First-principles data

Task: estimate the DFT-PBEsol result for P substituting for Se in Zn7S4Se3 in R3 (1 in 6).
Answer: energy of substitution 2.0 eV

Q: What does SevenNet-0 (machine-learned potential) give for Ag$_\text{Nb}$ in L10 NbIr (1-in-16 replacement)?
A: The energy of substitution is 1.1 eV.